Simulation summary

Crystal	Space group	Case	Theory	Remark	Result
gas-phase ion-pair formation e⁻ + SiMe(OMe)2 → Si(OMe)2⁺ + CH3⁻ + e⁻	-	-	CCSD(T)//ωB97X-D3(BJ)	not checked against measurements	0 K thermochemical limit for the reaction 10.19 eV
the reaction PH* → H* + P* on Al-terminated θ-CuAl2(001)	-	-	optB88-vdW//rev-vdW-DF2	the same calculation in rev-vdW-DF2 missed its lab check	Ea from the adsorbed reactant 0.33 eV
gaseous V(SiH3)Cl3	-	name: trichloro(silyl)vanadium	ωB97X-D3(BJ)	-	Hirshfeld atomic charge of V 0.27 e; q_Hirshfeld(SiH3) 0.04 e; lowest net atomic charge on Cl from Hirshfeld population analysis -0.12 e; highest net charge on an individual chlorine atom from Hirshfeld population analysis -0.07 e; integrated spin density on the V atom (Hirshfeld partitioning) 1.01; net spin on the silyl (SiH₃) ligand in the Hirshfeld scheme -0.06
OH-terminated wz-CoO(0001), 5.7 bridge-bonded OH per nm², a model for cobalt's native oxide	-	reaction MoCl5 → MoCl5* (between the inhibitors) at a full inhibitor layer of acetic acid (bound by AcOH + OH* → C2H3O2* + H2O; 5.7 per nm²), less one molecule per cell,, 1.40 nm² slab cell, gas phase at 10 Pa	transition-state theory on rev-vdW-DF2//r2SCAN+rVV10	not checked against measurements; from a constrained structure, not a true saddle; its electronic state is in doubt; the product can fall back, so it assumes a further step that takes 1 s; the top may be a constrained point on the way into the layer; this method nearly closes the oxide's gap; with estimated vibrations	log10 of the net rate per site in s⁻¹ at 250 °C, ignoring competing reactions 3.1; log10 of the net rate per site in s⁻¹ at 400 °C, ignoring competing reactions -0.5; log10 of the net rate per site in s⁻¹ at 550 °C, ignoring competing reactions -2.8
the reaction CH4* → CH3* + H* on Ir(111) precovered with 5.8 CH3C per nm²	-	1.03 nm² cell	harmonic transition-state theory on optB88-vdW//rev-vdW-DF2	the same calculation in rev-vdW-DF2 missed its lab check on clean surfaces' barriers	log10 of the forward rate constant in s⁻¹ at 200 °C 0.6; log10 of the forward rate constant in s⁻¹ at 300 °C 2.4; log10 of the forward rate constant in s⁻¹ at 400 °C 3.7; log10 kb (s⁻¹ per site, unit coverages) at 300 °C 6.3; log10 of the reactive sticking probability at 300 °C, assuming no blocking by the layer -8.0
first transition state in the aqueous cleavage of the Si-O bond of Si(CH3)(OH)2-OSiH3 (a cluster model of a low-k organosilicate) by H2F3⁻	-	3 further explicit waters, etchant at 1 mol/L, associative path; at this point: Si-F forms and H transfer	B3LYP-D4/C-PCM	-	d(Si–O) for the bond to the leaving group 1.652 angstrom; imaginary frequency magnitude 122 cm⁻¹; forming Si–F bond distance 2.130 angstrom; entering group–reaction centre–leaving group angle 83 °
the gas-phase reaction Hf(CH3O)3Cp + Si(NH2)4 → Hf(CH3O)3(NH2) + Si(NH2)3(cyclo[CHCHCHCHCH])	-	second reactant: a molecular model of an amino group; surface modeled: silicon nitride	ωB97M-V//ωB97X-D3(BJ)	another of the model's groups binds in the highest saddle, which may lie too low	ratio of the Eckart tunneling-corrected to the uncorrected rate constant for the highest TS at 100 °C 1; ratio of the Eckart tunneling-corrected to the uncorrected rate constant for the highest TS at 200 °C 1; ratio of the Eckart tunneling-corrected to the uncorrected rate constant for the highest TS at 300 °C 1; ratio of the Eckart tunneling-corrected to the uncorrected rate constant for the highest TS at 400 °C 1
ceria (ceric oxide)	Fm-3m	point defect F_{O}	DFT-HSE06	a further charge may be stable; this method missed its lab check	q_max (stable charge states) 1 e; minimum stable charge state 0.00 e
the reactant complex of the gas-phase reaction MoCl5 + cyclo[OSiH2OSiH2] → Mo(OSiH2OSiH2Cl)Cl4	-	doublet; second reactant: a molecular model of a siloxane ring of two Si; surface modeled: silica	ωB97X-D3(BJ)	-	Mo–Cl separation for the bond that undergoes scission in the reaction 2.31 angstrom; Mo-Cl Mayer bond order (bond broken by the reaction) 1.03; Si–O separation for the bond that undergoes scission in the reaction 1.71 angstrom; Si-O Mayer bond order (bond broken by the reaction) 0.81; distance between the Mo and O atoms that become bonded in the reaction 2.15 angstrom; MBO of the Mo–O bond that forms in the reaction 0.29
clean Co(0001)	-	Mo atom (in C5MoO5; bonded to 5 C and O, and to 2 Co of the surface) of reacted Mo(CO)6 (split into C5MoO5 (on Co) and CO (on Co)), at a coverage of 1.19/nm²	RPBE ΔSCF on r2SCAN+rVV10 geometries	not checked against measurements; other products may be lower; less sure for a transition metal in a compound	Mo 3d5/2 chemical shift ΔEB referenced to Mo with 6 C neighbours in hexacarbonylmolybdenum vapour after adding the work function of the surface without the adsorbate -2.14 eV
gas-phase dissociative ionization e⁻ + ZnMe2(NCMe) → ZnMe2⁺ + MeCN + 2 e⁻	-	NCMe: acetonitrile	ωB97M-V//ωB97X-D3(BJ)	not checked against measurements	0 K thermochemical limit for the reaction 9.19 eV
gas-phase dissociative ionization e⁻ + Sr(C5Me5)2 → Sr(C5Me5)⁺ + C5Me5 + 2 e⁻	-	-	r2SCAN-D4//ωB97X-D3(BJ)	not checked against measurements	0 K thermochemical limit for the reaction 7.74 eV